With PBEsol, we obtain for cubic ruthenium ditelluride (RuTe2) in Pa-3 a shear modulus (Hill average) of 84.49 GPa, a Young's modulus (Hill average) of 208.6 GPa, an elastic constant C11 of 275.7 GPa, an elastic constant C12 of 58.47 GPa, an elastic constant C44 of 71.36 GPa and a Poisson's ratio (Hill average) of 0.234.
With PBEsol, we obtain for rhombohedral InBPSb in R3m a mean electron mass of 0.32 electron masses.